Simulation summary

At the r2SCAN meta-GGA level, Mo₃W₂Nb [Cmmm] shows a small-sphere absorption in water over the 400–700 nm range of 10 μm²/μm³ and a small-sphere absorption in water over the 700–1350 nm range of 4.2 μm²/μm³.
According to r2SCAN meta-GGA, Ba5Al5Bi [P-6m2] has a small-sphere absorption in water over the 400–700 nm range of 15 μm²/μm³ and a small-sphere absorption in water over the 700–1350 nm range of 4.4 μm²/μm³.
According to r2SCAN meta-GGA, Ni2Sb3 [R-3c] has a small-sphere absorption in water over the 400–700 nm range of 12 μm²/μm³ and a small-sphere absorption in water over the 700–1350 nm range of 3.6 μm²/μm³.
At the r2SCAN meta-GGA level, CdCoTb₄ [F-43m] shows a small-sphere absorption in water over the 400–700 nm range of 14 μm²/μm³ and a small-sphere absorption in water over the 700–1350 nm range of 5.1 μm²/μm³.